Simulation summary

According to r2SCAN+rVV10 shifted to the HSE06 gap, triclinic C30H34 (P-1) has a refractive index at 589 nm (at 17° from a) of 1.58, a refractive index at 589 nm (at 35° from b) of 2.08 and a refractive index at 589 nm (at 51° from c) of 2.93. According to r2SCAN shifted to the HSE06 gap+SOC, Pb2SnCl6 (P42/mnm) has a refractive index at 589 nm (across c) of 2.22 and a refractive index at 589 nm (along c) of 2.18. According to r2SCAN+U+rVV10 shifted to the HSE06 gap, trigonal RbYVCl6 (P-31c) has a refractive index at 589 nm (across c) of 1.70 and a refractive index at 589 nm (along c) of 1.67. According to r2SCAN+U shifted to the HSE06 gap, monoclinic ZnCrP2O7 (P2_1/c) has a refractive index at 589 nm (at 40° from c) of 1.67, a refractive index at 589 nm (at 20° from a) of 1.70 and a refractive index at 589 nm (along b) of 1.71.